Calculated properties

amorphous ternary oxide containing gallium and zinc in a mole ratio of 2 to 1, O atom (bonded to 2 Ga and 1 Zn at 1.84 to 1.93 Å), quenched, defect-free, sample ID 4; r²SCAN (remark: such values missed their lab check; a learned potential made the glass); ¹⁷O quadrupole coupling C_Q (eQV_zz/h): 5.55 MHz; EFG asymmetry parameter η: 0.07
amorphous ternary oxide containing indium and zinc in a mole ratio of 1 to 3, O atom (bonded to 2 In and 2 Zn; 3.73 Å from the defect) at an O vacancy holding one H (charge -1; as H on metal; the missing O was bonded to 3 In and 1 Zn; nearest metals Zn at 1.8 Å, In at 1.9 Å, Zn at 2.0 Å, In at 2.8 Å and In at 3.7 Å); LAK on r2SCAN geometries (remark: such values missed their lab check; a learned potential made the glass; it may ionize in a larger cell; metals trap two of the electrons, and in HSE06 such forms are almost never as stable as charge +1; includes a lasting rearrangement of the glass); ¹⁷O quadrupole coupling C_Q (eQV_zz/h): -1.85 MHz
amorphous ternary oxide containing gallium and zinc in a mole ratio of 5 to 1, O atom (bonded to 2 Ga and 2 Zn at 1.88 to 2.30 Å), quenched, defect-free, sample ID 5; HSE06 on r2SCAN geometries (remark: such values missed their lab check; a learned potential made the glass); ¹⁷O quadrupole coupling C_Q (eQV_zz/h): -3.33 MHz
amorphous ternary oxide containing indium and gallium in a mole ratio of 2 to 1, O atom (bonded to 4 In at 2.14 to 2.29 Å), quenched, defect-free, sample ID 6; r²SCAN (remark: such values missed their lab check; a learned potential made the glass); ¹⁷O quadrupole coupling C_Q (eQV_zz/h): -3.12 MHz; EFG asymmetry parameter η: 0.48
amorphous In-Zn oxide (In:Zn = 2:1), O atom (bonded to 2 In and 1 Zn; to 3 In and 1 Zn without the defect; 3.45 Å from the defect) at an O vacancy holding two H (charge +2; as one H on metal and a hydroxyl; the missing O was bonded to 4 In; nearest metals In at 1.9 Å, In at 2.4 Å, In at 2.5 Å, In at 2.9 Å and Zn at 3.5 Å); HSE06 on r2SCAN geometries (remark: such values missed their lab check; a learned potential made the glass); ¹⁷O quadrupole coupling C_Q (eQV_zz/h): 3.86 MHz
amorphous ternary oxide containing indium and zinc in a mole ratio of 5 to 1, O atom (bonded to 4 In; 3.42 Å from the defect) at an O vacancy holding one H (charge +1; as H on metal; the missing O was bonded to 3 In; nearest metals In at 2.0 Å, In at 2.3 Å, In at 2.3 Å, Zn at 3.0 Å and In at 3.4 Å); r²SCAN (remark: such values missed their lab check; a learned potential made the glass); ¹⁷O quadrupole coupling C_Q (eQV_zz/h): 2.05 MHz; EFG asymmetry parameter η: 0.34
amorphous ternary oxide containing indium and gallium in a mole ratio of 1 to 1, O atom (bonded to 1 In and 2 Ga; 3.82 Å from the defect) at an O vacancy (charge 0; the missing O was bonded to 1 In and 2 Ga; nearest metals Ga at 1.5 Å, Ga at 1.7 Å, In at 2.3 Å, In at 3.5 Å and In at 3.6 Å); HSE06 on r2SCAN geometries (remark: such values missed their lab check; a learned potential made the glass); ¹⁷O quadrupole coupling C_Q (eQV_zz/h): 4.49 MHz
amorphous In-Ga-Zn oxide (In:Ga:Zn = 3:1:1), O atom (bonded to 2 In and 1 Zn; 2.91 Å from the defect) at an O vacancy (charge 0; the missing O was bonded to 3 In; nearest metals In at 1.7 Å, In at 1.9 Å, In at 2.0 Å, In at 3.6 Å and Zn at 3.7 Å); HSE06 on r2SCAN geometries (remark: such values missed their lab check; a learned potential made the glass); ¹⁷O quadrupole coupling C_Q (eQV_zz/h): -5.32 MHz
amorphous multicomponent oxide with In, Ga and Zn cations in a mole ratio of 2:3:1, O atom (bonded to 2 In and 1 Ga; 2.91 Å from the defect) at an O vacancy with one H 4.2 Å away (charge -1; as H on metal; the missing O was bonded to 2 In and 2 Ga; the metals nearest to the vacant site are In at 1.6 Å, Zn at 1.8 Å, Ga at 1.9 Å, Ga at 3.1 Å and Ga at 3.6 Å); r²SCAN (remark: such values missed their lab check; a learned potential made the glass; it may ionize in a larger cell; metals trap two of the electrons, and in HSE06 such forms are almost never as stable as charge +1); ¹⁷O quadrupole coupling C_Q (eQV_zz/h): 5.08 MHz; EFG asymmetry parameter η: 0.55
amorphous In-Ga-Zn oxide (In:Ga:Zn = 3:2:1), O atom (bonded to 2 Ga and 1 Zn; to 1 In, 2 Ga and 1 Zn without the defect; 2.62 Å from the defect) at an O vacancy holding two H (charge 0; as two H on metals; the missing O was bonded to 2 In, 1 Ga and 1 Zn; nearest metals Zn at 1.7 Å, Ga at 2.0 Å, In at 2.8 Å, In at 2.8 Å and In at 3.2 Å); r²SCAN (remark: such values missed their lab check; a learned potential made the glass; includes a lasting rearrangement of the glass); ¹⁷O quadrupole coupling C_Q (eQV_zz/h): 4.82 MHz; EFG asymmetry parameter η: 0.67
amorphous multicomponent oxide with In, Ga and Zn cations in a mole ratio of 1:2:1, O atom (neighbours Zn at 1.96 Å (which has 4 O), Ga at 1.97 Å (5 O), Ga at 1.97 Å (5 O); 2.56 Å from the defect) at an O vacancy holding one H (charge +1; as H on metal; the missing O was bonded to 1 In and 2 Zn; nearest metals Zn at 1.9 Å, In at 1.9 Å, Zn at 1.9 Å, Ga at 3.5 Å and Ga at 3.7 Å); HSE06 on r2SCAN geometries (remark: such values missed their lab check; a learned potential made the glass; includes a lasting rearrangement of the glass); ¹⁷O quadrupole coupling C_Q (eQV_zz/h): 5.47 MHz; EFG asymmetry parameter η: 0.41
amorphous ternary oxide containing gallium and zinc in a mole ratio of 1 to 5, O atom (bonded to 1 Ga and 3 Zn; 3.66 Å from the defect) at interstitial H (charge -1; as a hydroxyl; nearest metals Zn at 2.5 Å, Zn at 2.5 Å, Zn at 2.6 Å, Zn at 2.6 Å and Zn at 2.9 Å); LAK on r2SCAN geometries (remark: such values missed their lab check; a learned potential made the glass; it may ionize in a larger cell; metals trap two of the electrons, and in HSE06 such forms are almost never as stable as charge +1; includes a lasting rearrangement of the glass); ¹⁷O quadrupole coupling C_Q (eQV_zz/h): -2.21 MHz
amorphous multicomponent oxide with In, Ga and Zn cations in a mole ratio of 5:1:3, O atom (bonded to 2 In and 2 Zn at 1.93 to 2.30 Å), quenched, defect-free, sample ID 6; r²SCAN (remark: such values missed their lab check; a learned potential made the glass); ¹⁷O quadrupole coupling C_Q (eQV_zz/h): 2.65 MHz; EFG asymmetry parameter η: 0.40
amorphous ternary oxide containing indium and gallium in a mole ratio of 1 to 5, O atom (bonded to 3 Ga; to 4 Ga without the defect; 3.03 Å from the defect) at an O vacancy (charge +2; the missing O was bonded to 3 Ga; nearest metals Ga at 2.1 Å, Ga at 2.5 Å, Ga at 2.8 Å, Ga at 3.1 Å and Ga at 3.2 Å); HSE06 on r2SCAN geometries (remark: such values missed their lab check; a learned potential made the glass); ¹⁷O quadrupole coupling C_Q (eQV_zz/h): 3.96 MHz
amorphous ternary oxide containing indium and zinc in a mole ratio of 1 to 5, O atom (bonded to 4 Zn; to 5 Zn without the defect; 3.51 Å from the defect) at interstitial H (charge +1; as a hydroxyl; nearest metals Zn at 2.4 Å, Zn at 2.6 Å, Zn at 2.6 Å, Zn at 2.8 Å and Zn at 2.9 Å); LAK on r2SCAN geometries (remark: such values missed their lab check; a learned potential made the glass; includes a lasting rearrangement of the glass); ¹⁷O quadrupole coupling C_Q (eQV_zz/h): -1.81 MHz
amorphous multicomponent oxide with In, Ga and Zn cations in a mole ratio of 4:1:1, O atom (bonded to 3 In and 1 Ga; 3.88 Å from the defect) at an O vacancy with one H 4.1 Å away (charge -1; as H on metal; the missing O was bonded to 3 In and 1 Ga; the metals nearest to the vacant site are In at 1.6 Å, In at 1.7 Å, In at 2.5 Å, In at 3.3 Å and In at 3.4 Å); HSE06 on r2SCAN geometries (remark: such values missed their lab check; a learned potential made the glass; it may ionize in a larger cell; metals trap two of the electrons, and in HSE06 such forms are almost never as stable as charge +1); ¹⁷O quadrupole coupling C_Q (eQV_zz/h): 4.61 MHz
amorphous ternary oxide containing indium and zinc in a mole ratio of 1 to 2, O atom (bonded to 1 In and 3 Zn at 1.90 to 2.11 Å), quenched, defect-free, sample ID 3; r²SCAN (remark: such values missed their lab check; a learned potential made the glass; the sign means little, as η is near 1); ¹⁷O quadrupole coupling C_Q (eQV_zz/h): -2.57 MHz; EFG asymmetry parameter η: 0.95
amorphous InGaZnO4, O atom (bonded to 2 In and 1 Ga; 3.51 Å from the defect) at an O vacancy with one H 2.1 Å away (charge -1; as H on metal; the missing O was bonded to 1 Ga and 2 Zn; the metals nearest to the vacant site are Zn at 1.4 Å, Ga at 1.6 Å, Zn at 2.8 Å, Zn at 3.4 Å and Zn at 3.6 Å); LAK on r2SCAN geometries (remark: such values missed their lab check; a learned potential made the glass; metals trap two of the electrons, and in HSE06 such forms are almost never as stable as charge +1); ¹⁷O quadrupole coupling C_Q (eQV_zz/h): 5.02 MHz
amorphous multicomponent oxide with In, Ga and Zn cations in a mole ratio of 2:1:3, O atom (bonded to 1 In and 3 Zn; 3.22 Å from the defect) at an O vacancy (charge 0; the missing O was bonded to 2 In, 1 Ga and 1 Zn; nearest metals In at 1.7 Å, Zn at 1.9 Å, Ga at 2.1 Å, In at 2.7 Å and Zn at 3.7 Å); LAK on r2SCAN geometries (remark: such values missed their lab check; a learned potential made the glass); ¹⁷O quadrupole coupling C_Q (eQV_zz/h): 2.13 MHz
amorphous-phase Ga2O3, O atom (bonded to 3 Ga; 3.56 Å from the defect) at interstitial H (charge +1; as a hydroxyl; nearest metals Ga at 2.4 Å, Ga at 2.4 Å, Ga at 2.6 Å, Ga at 2.7 Å and Ga at 3.4 Å); r²SCAN (remark: such values missed their lab check; a learned potential made the glass); ¹⁷O quadrupole coupling C_Q (eQV_zz/h): -5.31 MHz; EFG asymmetry parameter η: 0.84
amorphous multicomponent oxide with In, Ga and Zn cations in a mole ratio of 1:4:1, O atom (bonded to 3 Ga and 1 Zn; 3.95 Å from the defect) at interstitial H (charge +1; as a hydroxyl; nearest metals Ga at 2.4 Å, Zn at 2.5 Å, In at 2.6 Å, In at 2.8 Å and Zn at 3.4 Å); r²SCAN (remark: such values missed their lab check; a learned potential made the glass); ¹⁷O quadrupole coupling C_Q (eQV_zz/h): 3.44 MHz; EFG asymmetry parameter η: 0.58
amorphous In-Zn oxide (In:Zn = 1:1), O atom (bonded to 4 Zn; 3.24 Å from the defect) at an O vacancy holding one H (charge +1; as H on metal; the missing O was bonded to 1 In and 3 Zn; nearest metals In at 1.8 Å, Zn at 2.1 Å, Zn at 2.3 Å, Zn at 3.1 Å and Zn at 3.3 Å); LAK on r2SCAN geometries (remark: such values missed their lab check; a learned potential made the glass; includes a lasting rearrangement of the glass); ¹⁷O quadrupole coupling C_Q (eQV_zz/h): 2.09 MHz
amorphous Ga-Zn oxide (Ga:Zn = 1:2), O atom (bonded to 4 Zn; 3.93 Å from the defect) at an O vacancy (charge +2; the missing O was bonded to 1 Ga and 3 Zn; nearest metals Zn at 2.3 Å, Zn at 2.8 Å, Zn at 3.3 Å, Zn at 3.3 Å and Zn at 3.6 Å); r²SCAN (remark: such values missed their lab check; a learned potential made the glass; includes a lasting rearrangement of the glass); ¹⁷O quadrupole coupling C_Q (eQV_zz/h): 3.83 MHz; EFG asymmetry parameter η: 0.48
amorphous ternary oxide containing gallium and zinc in a mole ratio of 1 to 1, O atom (neighbours Ga at 1.97 Å (which has 4 O), Zn at 1.97 Å (4 O), Ga at 1.98 Å (4 O), Zn at 2.13 Å (4 O); 2.61 Å from the defect) at an O vacancy holding two H (charge 0; as two H on metals; the missing O was bonded to 2 Ga and 1 Zn; nearest metals Ga at 1.8 Å, Zn at 2.0 Å, Zn at 3.0 Å, Zn at 3.1 Å and Ga at 3.2 Å); r²SCAN (remark: such values missed their lab check; a learned potential made the glass; includes a lasting rearrangement of the glass); ¹⁷O quadrupole coupling C_Q (eQV_zz/h): 5.41 MHz; EFG asymmetry parameter η: 0.85